Formula  Case  Functional  Remark  Co-C distance in the transition state (breaking bond) [Å]  Magnitude of the transition state's imaginary frequency (rigid slab) [cm-1]  Net Bader charge on the adsorbate in the transition state [e]  Zero-point correction to the forward barrier [eV]
Co(CH₂CHCH₂)(CO)₃* → Co(CO)₃* + CH₂CHCH₂* on H-precovered, Si-terminated CoSi₂(111) (8.1 H/nm²)  in-plane cell area 1.49 nm²  rev-vdW-DF2  the layer has a lower arrangement that the search missed; a lower path may have been missed  3.05  103  -1.23  -0.05